1. Si2SnGe (P4/mmm), (110) surface, 8.2 Å film: r2SCAN (remark: doubtful) mean density of states in a window of roughly ±0.2 eV centred on EF 0.503 states/eV per atom
2. C3Nb2Ta (Immm, no. 71), (0 0 1) slab, t_film = 14.3 Å: PBEsol mean density of states in a window of roughly ±0.2 eV centred on EF 0.401 states/eV per atom
3. NTa (P6_3/mmc, no. 194), (10-10) slab, t_film = 7.6 Å: r2SCAN mean density of states in a window of roughly ±0.2 eV centred on EF 0.462 states/eV per atom
4. NiW (P4/mmm, no. 123), (1 1 0) slab, t_film = 11.3 Å: PW91 mean density of states in a window of roughly ±0.2 eV centred on EF 0.926 states/eV per atom